Simulation summary

We ran SCAN+rVV10 on a neutral Sb-on-Au antisite (next to 1 Ga, 4 Sb and 1 Sn) in Au4GaSnSb2 in I4/mmm (32-atom cell) and found that its density of states within about 0.4 eV of the Fermi energy is 0.403 states/eV per atom.
When substitutional W on the Al site in chalcopyrite silver aluminum telluride (sublattice concentration 1/8) is calculated with hybrid DFT (HSE06), the computed maximum gap around the Fermi energy is 1.003 eV, the computed energy of the lowest unoccupied state relative to the highest occupied state is 1.003 eV, the cell spin magnetic moment is 1 Bohr magnetons and the maximum site-projected spin moment is 0.715 Bohr magnetons. As measured, undoped AgAlTe2 (chalcopyrite, I-42d) has a band gap of 2.27 eV (direct).
We ran DFT (r2SCAN) on a (100)-oriented surface of Bi3 In1 Te4 in I4/mmm (t<sub>film</sub> = 6.4 Å) and found that its computed energy gap is 0.00 eV.
We ran SevenNet-0 (machine-learned potential) on the (101) surface of BaCo6As4 in I4/mmm (7.4 Å film) and found that its surface energy σ is 1.14 J m⁻².
We ran r²SCAN+rVV10 on a (001)-oriented surface of Al2 Ni1 Ti1 in Cmcm (t<sub>film</sub> = 6.2 Å) and found that its density of states within about 0.2 eV of the Fermi energy is 1.041 states/eV per atom.
We ran DFT (r2SCAN) on a neutral Al-on-Si antisite in Al3 La1 Si1 in I4mm (25-atom cell, chemical potentials of the pure elements) and found that its ΔE<sub>f</sub> is 0.07 eV.
We ran PBE0 on Br1 Ca1 Cl2 Cs2 I1 in Cmcm and found that its computed energy gap is 5.99 eV.
We ran hybrid DFT (HSE06) on substitutional Bi on the S site in F4 La2 S2 Sr1 in I4/mmm (sublattice concentration 1/8) and found that its computed maximum gap around the Fermi energy is 0.929 eV, its computed energy of the lowest unoccupied state relative to the highest occupied state is 0.929 eV, its cell spin magnetic moment is 1 Bohr magnetons and its maximum site-projected spin moment is 0.431 Bohr magnetons.
We ran DFT-PBEsol on a (100)-oriented surface of Ge1 Sb1 Ta1 in P4/nmm (t<sub>film</sub> = 11.1 Å) and found that its density of states within about 0.2 eV of the Fermi energy is 0.569 states/eV per atom.
We ran DFT-PBEsol on substitutional Ti on the Al site in B2 PdAl (sublattice concentration 1/16) (remark: doubtful) and found that its energy of substitution is 0.77 eV.
When Au2 In1 La1 in P6<sub>3</sub>/mmc is calculated with DFT-PBEsol, the bulk modulus is 93 GPa.
When Hg1 S1 Se2 Zn2 in Cm is calculated with WC, the cell volume per atom is 23.6 Å^3/atom.